First-principles data

At the r2SCAN+U shifted to the HSE06 gap level, cubic LuCu3Fe4O12 [Im-3] shows an α_dir(589 nm) of 4.0 per μm and an ideal PCE at 0.5 μm absorber thickness (direct transitions only) of 21.7 %.

At the r2SCAN shifted to the HSE06 gap + spin-orbit coupling level, TaAu3Po4 [P-43m] shows an α_dir(589 nm) of 32 per μm and an ideal PCE at 0.5 μm absorber thickness (direct transitions only) of 17.8 %.

According to r2SCAN shifted to the HSE06 gap, Cu7PSe6 [P213] has an α_dir(589 nm) of 8.4 per μm and an ideal PCE at 0.5 μm absorber thickness (direct transitions only) of 20.1 %.